Compound	Symmetry	System	Method	Remark	Result	expt.
Al2Cu	P-3m1	neutral C in an interstitial position, aluminum-rich, 27 atoms/cell	PBEsol	doubtful	E_f 1.59 eV	-
Zr3CN2	P-3m1	(10-10) surface, 5.6 Å film	PBEsol	-	density of states N(E) averaged over approximately E_F ± 0.2 eV 0.508 states/eV per atom	-
Hf6CN3	Pm	-	r2SCAN+rVV10	-	density of states N(E) averaged over approximately E_F ± 0.4 eV 0.376 states/eV per atom	-
WTi3C4	R-3m	neutral C-site vacancy (next to 3 Ti and 3 W), 32-atom host supercell	PBE	-	density of states N(E) averaged over approximately E_F ± 0.4 eV 0.278 states/eV per atom	-
fcc platinum(001) surface	-	11.9 Å thick layer	MS2	doubtful	density of states N(E) averaged over approximately E_F ± 0.2 eV 1.869 states/eV per atom	-
ilmenite cadmium metastannate	-	-	PBEsol	-	calculated band gap E_g 1.08 eV	band gap 3.07 eV (ilmenite)
Ga4P2AsSb(11-20) surface	R3m	8.1 Å thick layer	PBE+D3	-	E_vac − E_VBM 4.90 eV	-
barium chloride	-	(110)-oriented slab, approx. thickness 10 Å, Pb instead of the outermost Ba	PBE	-	mean nearest-neighbor separation 2.929 Å; thickness between the outermost atoms 7.631 Å; substituent–host nearest-neighbor distance in the film 2.831 Å	-
Ga2TeSe	-	neutral antisite Se on the Te sublattice in a sheet, 36-atom host supercell	HSE06	-	calculated maximum bandgap in the neighbourhood of the Fermi energy 2.298 eV; calculated gap between the highest occupied and lowest unoccupied levels 2.298 eV	-
Mg2SnSiN4	I-4	neutral Si-site vacancy, 32-atom host supercell	mBJ	doubtful	calculated maximum bandgap in the neighbourhood of the Fermi energy 2.178 eV	-
B6N3AsP2	P31m	-	MACE-MPA-0 (machine-learned potential)	-	volume per atom 9.3 Å³/atom	-
osbornite (titanium mononitride)	-	neutral C in an interstitial position, titanium-rich, 32 atoms/cell	PBEsol	-	E_f 5.79 eV	-
δ-tungsten mononitride(11-20) surface	P-6m2	5.7 Å thick layer	PBE	-	mean nearest-neighbor separation 2.106 Å; slab thickness between the outermost nuclei 4.134 Å; shortest interatomic contact 2.087 Å	-
SiSn	P-6m2	Pb-for-Sn substitution, 5.56% Pb doping	r²SCAN	-	a 4.241 Å; lattice constant c 6.996 Å; ⟨d⟩ from the doped site to its 4 NNs 2.713 Å; change in average atomic volume 0.429 %	-
CuAlSe2	Amm2	sheet, 1 layer	rev-vdW-DF2	-	enthalpy of formation -0.30 eV atom⁻¹	-
InGaSe2	P63mc	Ge substituting for Ga, under -1.5% of biaxial strain in the (0001) plane, 1 in 8	PBE+D3(BJ)	doubtful: the moment doesn't fit the electron count, so bands are partly filled on this k-mesh	net magnetic moment of the simulation cell (spin only) 0.689 μB; highest spin magnetic moment among all atomic sites 0.073 μB	-
WMo3O12	Cm	-	r²SCAN	-	harmonic average of the effective mass of holes over crystal directions 1.759 m0	-
sodium iodide	I4/mmm	Hg-for-Na substitution, 1-in-16 doping, with -1.2% equibiaxial strain parallel to (001)	WC	-	energy of substitution 2.83 eV	-
gamma titanium aluminide(101) surface	-	11.5 Å thick layer	r²SCAN	-	work function Φ 4.35 eV	-
TiAg(100) surface	P4/nmm	8.5 Å thick layer	LDA	-	density of states N(E) averaged over approximately E_F ± 0.2 eV 0.831 states/eV per atom	-
HfVS4	P2/m	-	PBE+D3(BJ)	-	net magnetic moment μ 0.17 μB/atom	-
TiRhCoAl	P4mm	(110) surface, 6.4 Å film	r²SCAN	-	density of states N(E) averaged over approximately E_F ± 0.2 eV 0.527 states/eV per atom	-
SnSiO4	I4_1/amd	neutral Sn-site vacancy, 36-atom host supercell	LDA	-	net magnetic moment of the simulation cell (spin only) 0.000 μB; highest spin magnetic moment among all atomic sites 0.000 μB	-
Ga4Al2As3P3	P1	-	HSE06@PBE	-	calculated band gap E_g 2.03 eV	-